* Ni3Sb2Se2 in C2/m: r²SCAN Ni-3d N(E<sub>F</sub>) per eV per Ni atom 0.34, Sb-5s N(E<sub>F</sub>) per eV per Sb atom 0.036, Sb-5p N(E<sub>F</sub>) per eV per Sb atom 0.30, Se-4p N(E<sub>F</sub>) per eV per Se atom 0.21